DFT results

rhombohedral Bi2 S1 Se2 (space group R3m, No. 160), substitutional vanadium on the Bi site, crystallographic site 3a located at 0, 0, 0.2 | HSE06 | trap level Et − Ev (2+/+) 0.05 eV | trap depth Ec − Et (2+/+) 1.06 eV | trap level Et − Ev (+/0) 0.16 eV | trap depth Ec − Et (+/0) 0.95 eV | trap level Et − Ev (0/-) 0.75 eV | trap depth Ec − Et (0/-) 0.36 eV
zinc-blende carborundum, B(i) | DD-RSH-CAM (remark: further charges may be stable) | trap level Et − Ev (3+/2+) 1.55 eV | trap depth Ec − Et (3+/2+) 0.91 eV | trap level Et − Ev (2+/+) 1.77 eV | trap depth Ec − Et (2+/+) 0.69 eV | trap level Et − Ev (+/0) 2.41 eV | trap depth Ec − Et (+/0) 0.04 eV
monoclinic As2 Se2 Te1 (space group C2/m, No. 12), F(Te) | HSE06 | trap level Et − Ev (+/-) 0.78 eV | trap depth Ec − Et (+/-) 0.22 eV
ZnIn2SnP4 (space group I-42m), Sn vacancy | HSE06 | trap level Et − Ev (2+/0) 0.44 eV | trap depth Ec − Et (2+/0) 1.02 eV
β-Ga2O3 (space group C2/m), Br on O's site, site 4i at 0.16 0 0.61 | r²SCAN with HSE06 band edges (remark: further charges may be stable) | trap level Et − Ev (+/0) 4.15 eV
Bi2O2(SeO4) (space group Ccce), Bi vacancy | r²SCAN with HSE06 band edges (remark: further charges may be stable) | trap level Et − Ev (2+/+) 0.58 eV
rhombohedral bismuth indium selenide (BiInSe3) (space group R3m, No. 160), Se(Bi) | HSE06 | trap level Et − Ev (+/-) 0.51 eV | trap depth Ec − Et (+/-) 0.71 eV | trap level Et − Ev (-/3-) 0.91 eV | trap depth Ec − Et (-/3-) 0.31 eV
tetragonal Ba1 Cu2 F2 Se2 Sr1 (space group P4mm, No. 99), substitutional vanadium on the Cu site | r²SCAN with HSE06 band edges | trap level Et − Ev (-/2-) 2.48 eV | trap depth Ec − Et (-/2-) 0.04 eV
tetragonal Bi2 O1 S2 (space group P4/nmm, No. 129), Sn(Bi), 2c site (0.25, 0.25, 0.63) | HSE06 | trap level Et − Ev (+/0) 0.46 eV | trap depth Ec − Et (+/0) 0.82 eV | trap level Et − Ev (0/-) 0.55 eV | trap depth Ec − Et (0/-) 0.73 eV
hexagonal strontium copper arsenide (SrCuAs) (space group P6_3/mmc, No. 194), Gd(Sr) | r²SCAN with HSE06 band edges (remark: further charges may be stable; 4f levels left out) | trap level Et − Ev (+/0) 0.42 eV | trap depth Ec − Et (+/0) 0.12 eV
tetragonal indium aluminum arsenide (In2AlAs3) (space group I-4m2, No. 119), As(Al) | HSE06 | trap level Et − Ev (2+/+) 0.22 eV | trap depth Ec − Et (2+/+) 0.91 eV | trap level Et − Ev (+/0) 0.60 eV | trap depth Ec − Et (+/0) 0.52 eV
amorphous titanium-oxygen (33.3 at.% Ti and 66.7 at.% O), Pt(i), site-averaged | HSE06 (remark: this method failed its lab check; a learned potential made the glass) | trap level Et − Ev (4+/3+) 1.76 eV | trap depth Ec − Et (4+/3+) 2.49 eV | trap level Et − Ev (3+/2+) 1.48 eV | trap depth Ec − Et (3+/2+) 2.76 eV | trap level Et − Ev (2+/+) 3.44 eV | trap depth Ec − Et (2+/+) 0.81 eV